Computed values

compound	case	method	remark	elastic constant C11 [GPa]	elastic constant C12 [GPa]	elastic constant C13 [GPa]	elastic constant C33 [GPa]	elastic constant C44 [GPa]
AlN (wurtzite), Be content 25% and Sn content 25% of cation sites	zero stress, one Al₂₄Be₁₂Sn₁₂N₄₈ special quasirandom structure (SQS), single-domain	DFT (r2SCAN)	not checked against measurements	320	109	102	317	98
Zn/O co-substituted wurtzite GaN (8.33% of cation sites Zn, 8.33% of anion sites O)	zero stress, one Ga₄₄Zn₄N₄₄O₄ special quasirandom structure (SQS), single-domain	DFT (LDA)	not checked against measurements	348	137	102	389	89